Simulation summary

Formula & Space group & Theory & Result \\
\hline
Ti$_2$W$_2$C$_3$ & #12 & r²SCAN & E$_{form}$ -0.58 eV atom⁻¹ \\
Ga$_2$BiAs & #122 & r²SCAN+rVV10 & MFP below which phonons contribute 50% of κ$_{lat}$ at 300 K (r²SCAN, BTE) 309.2 nm; τ$_{4ph}$⁻¹/τ$_{tot}$⁻¹ for heat-carrying modes (r2SCAN-BTE, T = 300 K) 10.2 % \\
CuZn$_2$AlTe$_4$ & #121 & r²SCAN+rVV10 & r2SCAN-BTE phonon thermal conductivity at 300 K, maximised over all directions 12.61 W m-1 K-1 \\
La$_2$MgGeO$_6$ & #148 & r²SCAN+rVV10 & density 6.73 g/cm3; signed distance to the hull of all other phases (positive above) -49 meV/atom; cohesive energy per atom 6.34 eV atom⁻¹ \\